Computed values

| formula | space group | case | method | remark | result |
|---|---|---|---|---|---|
| orthorhombic AlGaInSb3(110) surface | Amm2, No. 38 | film thickness 8.2 Å | r²SCAN | doubtful: the cells may differ in a second way, such as a distortion that only some of them made, so their differences needn't come from the stated change | E_vac − E_F 4.4 eV |
| Pt5Cu | C2/m | (110) surface, 5.3 Å film | HSEsol | - | E_vac − E_F 5.7 eV |
| rhombohedral Al2Mo3Ti3 | R32, No. 155 | neutral titanium on the aluminum site, 32-atom supercell, referenced to the pure elements | optPBE-vdW | doubtful: it includes the strain energy of another functional's geometry | formation energy 0.7 eV |
| monoclinic Al2GaIn4As7 | Cm, No. 8 | neutral vacancy on the arsenic sublattice (site 4 of 7), 42-site supercell | vdW-DF2 | doubtful | net spin magnetisation per cell 0.091 Bohr magnetons; largest atomic spin magnetic moment 0.010 Bohr magnetons |